compound  space group  case  method  remark  result
ordered InTe0.25Se0.5S0.25  R3m, no. 160  -  MACE-MPA-0+D3(BJ) (machine-learned potential)  -  arithmetic mean of the Voigt and Reuss shear moduli 11.73 GPa; Hill-averaged Young's modulus 30.04 GPa; C11 56.08 GPa; C12 20.24 GPa; C13 9.82 GPa; C33 28.48 GPa
ordered Mg0.5Zn0.5O  R-3m, no. 166  -1% biaxial strain in the (0001) plane  DFT-LDA  without LO-TO splitting  highest phonon wavenumber at q = 0 (without LO–TO splitting) 563 cm^-1
HfZrNbSe6  P3m1  -  rev-vdW-DF2  -  cell volume per atom 23.8 Å3/atom
ordered Bi2Se1.5Te1.5  Pm, no. 6  -  PBE+D3(BJ)  -  shortest Te nearest-neighbour distance 2.954 Å; longest Te bond length in the first coordination shell 3.322 Å
Ga2SeTe2  -  nanosheet, on the lattice of Sb2SeTe2  GGA-PBE  -  D(E) averaged from about 0.2 eV below to about 0.2 eV above EF 0.673 states/eV per atom
Mg2TiMnO6  P4/mmm  -  DFT-LDA  not the ground state  E_form -2.47 eV/atom
Ga2Al2BP5  R3m, no. 160  -  PET-OMat-S+D3(BJ) (machine-learned potential)  -  arithmetic mean of the Voigt and Reuss shear moduli 52.10 GPa; Hill-averaged Young's modulus 132.2 GPa; ν (Hill average) 0.268; empirical-model Hv 7.867 GPa; polycrystalline longitudinal sound velocity 7.134 km/s; aggregate shear-wave velocity VS 4.014 km/s
silver lithium oxide AgLiO  P4/mmm, no. 123  at 2.5 GPa  revPBE+D3(BJ)  -  D(E) averaged from about 0.2 eV below to about 0.2 eV above EF 0.114 states/eV per atom